Calculated properties

Task: estimate the r²SCAN+rVV10 result for the reaction [S]* + MoO2Cl2 → Cl* + [S]MoO2Cl* at a full inhibitor layer of butanethiol (bound by BuSH → C4H9* + S* + ½ H2; 2.7 per nm²) on bare W(110) (1.48 nm² cell) (remark: not checked against measurements; the top may be a constrained point on the way into the layer).
Answer: transition-state level, with the zero of energy at the separated reactants -0.63 eV

Q: What does optB88-vdW//r²SCAN+rVV10 give for the reaction O-H* + Ru(EtCp)2 → O-Ru(EtCp)* + EtCpH (Ru(EtCp)2 = bis(ethylcyclopentadienyl)ruthenium) at a full inhibitor layer of butyl(dimethylamino)dimethylsilane (bound by SiMe2(nBu)(NMe2) + H* → SiC6H15* + C2H7N; 0.7 per nm²) on methyl-functionalized amorphous SiO2 (model of SiOCH) with 2.8 Si-CH3/nm² and 1.4 OH/nm² (1.45 nm² of surface per supercell) (remark: not checked against measurements; one patch of a glass that a learned potential made; the slab may have a lower form)?
A: The transition-state level, with the zero of energy at the separated reactants is 1.59 eV, the activation energy E_a referenced to the adsorbed state is 2.49 eV, the E_TS(inhibited) − E_TS(uninhibited), each at its best site is 0.78 eV, the ΔE, separated reactants → adsorbed products is 0.71 eV and the net reaction energy with reactants and products at infinite separation is 2.43 eV.

Q: What does optB88-vdW//r²SCAN+rVV10 give for the reaction HfCl4 → HfCl3* + Cl* at a full inhibitor layer of ethanethiol (bound by EtSH → C2H5S* + ½ H2; 6.3 per nm²) on clean Ru(0001) surface (1.57 nm² of surface per supercell) (remark: not checked against measurements; a higher saddle may lie on the way; from a constrained structure, not a true saddle; the inhibitors move aside, over an unknown barrier)?
A: The transition-state level, with the zero of energy at the separated reactants is 2.72 eV, the activation energy E_a referenced to the adsorbed state is 3.15 eV and the E_TS(inhibited) − E_TS(uninhibited), each at its best site is 4.97 eV.

Task: estimate the ωB97M-V//r²SCAN+rVV10 result for the reaction O-H* + Ru(tmm)(CO)3 → O-Ru(CO)3(tmm·H)* (Ru(tmm)(CO)3 = tricarbonyl(trimethylenemethane)ruthenium) at a full inhibitor layer of (dimethylamino)trimethylsilane (bound by SiMe3(NMe2) + H* → SiC3H9* + C2H7N; 2.5 per nm²) on amorphous HfO2 with 6.7×10¹⁴ OH/cm² (1.19 nm² of surface per supercell) (remark: not checked against measurements; from a constrained structure, not a true saddle; one patch of a glass that a learned potential made).
Answer: transition-state level, with the zero of energy at the separated reactants 1.52 eV, activation energy E_a referenced to the adsorbed state 2.34 eV and E_TS(inhibited) − E_TS(uninhibited), each at its best site 0.97 eV

Task: estimate the HSE06-D3(BJ)//r²SCAN+rVV10 result for the reaction [C2H3O2]* + TiCl4 → Cl* + [C2H3O2]TiCl3 at a full inhibitor layer of acetic acid (bound by AcOH + NH2* → C2H3O2* + NH3; 4.3 per nm²) on amorphous Si3N4 with 4.3 NH2 and 4.3 NH per nm² (1.16 nm² cell) (remark: not checked against measurements; its edge-sharing tetrahedra may be unusually reactive; one patch of a glass that a learned potential made; the slab has a lower form).
Answer: transition-state level, with the zero of energy at the separated reactants 0.58 eV, activation energy E_a referenced to the adsorbed state 1.74 eV and net reaction energy with reactants and products at infinite separation 0.35 eV